YScPd2, (110) film, about 7 Å thick, with Ni for the outermost Pd | MS-B86bl | density of states within about 0.2 eV of the Fermi level 0.634 states/eV per atom
Rh$_3$NiAl$_6$ (P3m1, #156) | r2SCAN | density of states within about 0.2 eV of the Fermi level 0.478 states/eV per atom
(10$\bar{1}$1) Ag$_2$Cu$_2$In surface (R$\bar{3}$m, #166), 10.0 Å thick layer | r2SCAN | density of states within about 0.2 eV of the Fermi level 0.280 states/eV per atom
(1 1 0) V$_2$Mo$_{13}$ surface (P$\bar{1}$, #2), 8.3 Å thick layer | HSE12s | density of states within about 0.2 eV of the Fermi level 0.668 states/eV per atom